{"compound": "Ca4ZrN4", "space_group": "C2/c", "method": "r²SCANh", "formation energy from the elements [eV per atom]": -1.25}
{"compound": "Co5Ni10O16", "space_group": "C2, no. 5", "method": "r²SCAN+U", "largest local moment [Bohr magnetons]": 2.67, "magnetic polarization J [T]": 0.12, "magnetic energy difference ΔE = E_other − EFM (lowest-energy other order) [meV per magnetic atom]": -122}
{"compound": "Be4O7SnSr", "space_group": "F-43m, no. 216", "method": "r²SCAN+rVV10", "incompressibility [GPa]": 200}
{"compound": "N14O8Si15", "space_group": "Cc, no. 9", "method": "DFT-r2SCAN", "calculated density [g cm⁻³]": 2.80, "energy above the lowest-energy combination of other phases [meV per atom]": 22, "cohesive energy [eV per atom]": 6.13}
{"compound": "AlGaSb2", "space_group": "R3m, no. 160", "method": "DFT-r2SCAN", "calculated density [g cm⁻³]": 4.84, "energy above the lowest-energy combination of other phases [meV per atom]": 2, "cohesive energy [eV per atom]": 3.13}
{"compound": "Cu4NiPt4IrTe11I4", "space_group": "C2/m", "method": "r²SCAN+rVV10", "atomic volume [A^3/atom]": 26.2}
{"compound": "ZrGeO4", "space_group": "I41/a", "method": "DFT-PBEsol", "magnetization M [μ_B/atom]": 0.00}
{"compound": "MnN2Ti", "space_group": "P4/mmm, no. 123", "method": "DFT-r2SCAN", "largest local moment [Bohr magnetons]": 3.47, "magnetic polarization J [T]": 0.00, "absolute spin polarisation at the Fermi level [%]": 0.00, "magnetic energy difference ΔE = E_other − EFM (lowest-energy other order) [meV per magnetic atom]": -98}
{"compound": "Hf2Re(021)", "space_group": "Cmcm, no. 63", "method": "DFT-r2SCAN", "E_surf [J m-2]": 2.18}
{"compound": "Ge3La3Nd2(11-22)", "space_group": "P63/mcm, no. 193", "method": "DFT-r2SCAN", "work function Φ [eV]": 3.05}
{"compound": "calcium monouranate", "space_group": "I41/amd, no. 141", "system": "spin-restricted", "method": "DFT-r2SCAN", "atomic volume [A^3/atom]": 12.3}
{"compound": "Ca2GaGe4NiY4", "space_group": "P21/m, no. 11", "method": "DFT-r2SCAN", "shear modulus G [GPa]": 48, "Young's modulus (Y) [GPa]": 117}
{"compound": "Ca2GaPd2", "space_group": "C2/c, no. 15", "method": "DFT-r2SCAN", "formation energy from the elements [eV per atom]": -0.80}
{"compound": "Ca5Lu2O8", "space_group": "Immm, no. 71", "system": "ion: Cu, by: interstitial, directions: 1", "method": "a search for hops corrected in HSE06 (with a learned potential, which alone relaxed some or all structures)", "remark": "here with no correction for the supercell's size", "HSE06 migration barrier of interstitial Cu along the lowest-energy path [eV]": 2.52}
{"compound": "BeMgTe2", "space_group": "Pna21, no. 33", "method": "G0W0@r²SCAN (with r²SCAN's spin-orbit coupling added)", "calculated minimum direct band gap (G0W0+SOC) [eV]": 3.73, "smallest vertical gap minus band gap by single-shot GW including spin-orbit effects [eV]": 0.00}
{"compound": "CoFe6Mn", "space_group": "P4/mmm, no. 123", "method": "DFT-r2SCAN", "atomic volume [A^3/atom]": 11.8}
{"compound": "CdHg2STe2(010)", "space_group": "Cmc21, no. 36", "method": "r²SCAN+rVV10", "E_surf [J m-2]": 0.30}
{"compound": "FeLi3Mg2O6", "space_group": "C2/m, no. 12", "method": "r²SCAN+U", "formation energy from the elements [eV per atom]": -2.23}
{"compound": "Na2O8Sr7", "space_group": "P-3m1, no. 164", "method": "DFT-HSE06", "calculated energy gap [eV]": 4.32}
{"compound": "Sn3MoTe3O2F16", "space_group": "C2", "method": "r²SCAN+rVV10", "shear modulus G [GPa]": 9, "Young's modulus (Y) [GPa]": 25}
{"compound": "CuSbSc", "space_group": "R3m, no. 160", "method": "DFT-r2SCAN", "magnetization M [μ_B/atom]": 0.00}
{"compound": "GaIn2Rh(001)", "space_group": "P42/mnm, no. 136", "method": "r²SCAN+rVV10", "E_surf [J m-2]": 1.15}
{"compound": "PdSrTe", "space_group": "P213, no. 198", "method": "DFT-r2SCAN", "calculated density [g cm⁻³]": 6.37, "energy above the lowest-energy combination of other phases [meV per atom]": 181, "cohesive energy [eV per atom]": 3.90}
{"compound": "NaOs6Si6Sr2Th2", "space_group": "I4/mmm, no. 139", "method": "DFT-r2SCAN", "magnetization M [μ_B/atom]": 0.00}